Within r2SCAN, Hg1212 (Hg1212) is found to have a magnetic moment per atom of 0.00 Bohr magnetons per atom.

Within r2SCAN+U, RbAgFeF6 [#129] is found to have a heat of formation of -2.30 eV/atom.

Within r2SCAN, CsRbAu2O2 [#71] is found to have an atomic volume of 25.6 Å^3/atom.

Within r2SCAN with spin-orbit coupling, silver indium ditelluride [#26] is found to have a valence-band-edge spin splitting calculated with r²SCAN of 1 meV, an α_R (VBM, r2SCAN) of 0.29 eV Å, a fraction of the valence-band-edge spin texture along a single axis (r2SCAN) of 99 %, an overall single-axis fraction of the VBM spin texture (r2SCAN) of 97 % and a spin splitting at the bottom of the conduction band with the r2SCAN meta-GGA of 1 meV.

Ba3BiN [#221] was studied in r2SCAN, where its magnetic moment per atom equals 0.00 Bohr magnetons per atom.

SrAgP [P63/mmc] was studied in HSE06, where its computed smallest direct band-gap energy E_g,dir equals 0.89 eV.

pyrite-type SiN2 was studied in PBE, where its ρ equals 4.17 g/cc, its energy relative to competing phases equals 362 meV atom⁻¹ and its cohesion energy equals 5.50 eV/atom.

Within PBE, Ti3Co5Al3 [P3m1] is found to have a magnetic moment per atom of 0.00 Bohr magnetons per atom.

NaLiGeO3 [Cc] was studied in r2SCAN, where its atomic volume equals 12.1 Å^3/atom.

scheelite-type barium molybdate(VI) was studied in r2SCAN+U, where its magnetic moment per atom equals 0.00 Bohr magnetons per atom.

Within r2SCAN, barium rhodate [#221] is found to have a Fermi-level density of states of 0.67 per eV per atom.

Pt2SBr2 [#119] was studied in HSE06+D3, where its energy relative to competing phases equals -11 meV atom⁻¹.

Ir2Se2IBr [#26] was studied in r2SCAN, where its atomic volume equals 25.4 Å^3/atom.

Within HSE06, Sc2PtHgSn2 [P-4m2] is found to have a computed smallest direct band-gap energy E_g,dir of 0.34 eV, a ρ of 8.79 g/cc and an energy relative to competing phases of -58 meV atom⁻¹.

ThTeCl2 [#36] was studied in HSE06, where its computed smallest direct band-gap energy E_g,dir equals 2.45 eV.

RhO(OH) [Pmn21] was studied in r2SCAN, where its computed smallest direct band-gap energy E_g,dir equals 1.66 eV.

Within r2SCAN+U, pyrophanite (manganese(II) titanate) [#148] is found to have a maximum local moment m_max of 4.15 μ_B, a magnetisation μ_0M of 0.00 T and an energy of the lowest non-ferromagnetic order relative to the ferromagnetic state of -28.5 meV per magnetic atom. Measurements on it find an ordered moment of 4.55 μB (trigonal, for Mn, 4.2 K).

Within r2SCAN, LiMgPtSb [#216] is found to have a heat of formation of -0.49 eV/atom.

Within r2SCAN+rVV10, CdAsBr2 [#164] is found to have an atomic volume of 27.6 Å^3/atom.

EuGeN [#129] was studied in r2SCAN, where its maximum local moment m_max equals 6.52 μ_B, its magnetisation μ_0M equals 1.52 T, its abs(P(E_F)) equals 73 % and its energy of the lowest non-ferromagnetic order relative to the ferromagnetic state equals 24 meV per magnetic atom.

SrZn2As2 [#164] was studied in r2SCANh, where its magnetic moment per atom equals 0.00 Bohr magnetons per atom.

SVPO [#12] was studied in r2SCAN, where its ρ equals 5.36 g/cc, its energy relative to competing phases equals -9 meV atom⁻¹ and its cohesion energy equals 4.90 eV/atom.

Within r2SCAN, Ti2AgAl [#123] is found to have an atomic volume of 16.6 Å^3/atom.

Within r2SCAN+rVV10, Cs2MgI4 [I4/mmm] is found to have a computed smallest direct band-gap energy E_g,dir of 3.52 eV.